Calculated properties

Cu4ReTe3Se (space group Cm) by PBEsol -> mean bond length between the Re site and its 10 nearest neighbours 2.722 angstrom